Computed values

Within r2SCAN+U+rVV10, GeMoO5 in P4/n is found to have an incompressibility of 55 GPa. LaCo9Ge4 in I4/mcm was studied in r²SCAN, where its incompressibility equals 150 GPa. Ca2PbY2O4(BO3)2 in P21/c was studied in r²SCAN, where its incompressibility equals 119 GPa. Mg3Al2P4 in P-42m was studied in r²SCAN, where its incompressibility equals 70 GPa. Within r2SCAN+rVV10, Cs2ScTiO3N in P21/m is found to have an incompressibility of 57 GPa. Within r²SCAN, BeGaAl2GeN5 in C2221 is found to have an incompressibility of 205 GPa. Within r²SCAN, VB2 in I41/amd is found to have an incompressibility of 300 GPa. Experimentally, VB2 (P6/mmm) has a bulk modulus of 322 GPa. Within r²SCAN, AcOCl in P4/nmm is found to have an incompressibility of 71 GPa.